Calculated properties

Crystal	Case	Method	Remark	Result
the reaction RuO(acac)* → RuO* + acac* on Ru(0001)	acac: acetylacetonate	harmonic transition-state theory on r2SCAN+rVV10//rev-vdW-DF2	the same calculation in rev-vdW-DF2 missed its lab check on barriers; close to its periodic image, so may depend on the cell's size; the barrier may be too low, as DFT didn't follow the whole path	log10 of the forward rate coefficient in s⁻¹ at 200 °C 5.9; log10 of the forward rate coefficient in s⁻¹ at 300 °C 7.2; log10 of the forward rate coefficient in s⁻¹ at 400 °C 8.1; log₁₀(k_−1/s⁻¹), reverse step, per site with θ = 1 for each reacting adsorbate, T = 300 °C 8.2
the reaction MoO2Cl2* + H* → MoO2Cl* + HCl* on Mo(111)	-	harmonic transition-state theory on optB88-vdW//rev-vdW-DF2	the same calculation in rev-vdW-DF2 missed its lab check on barriers; probably too high; only an estimate, as no saddle converged; a reactant or product has no intact minimum	200 °C forward rate constant per site at unit coverages, log10(k/s⁻¹) -13.0; 300 °C forward rate constant per site at unit coverages, log10(k/s⁻¹) -8.0; 400 °C forward rate constant per site at unit coverages, log10(k/s⁻¹) -4.5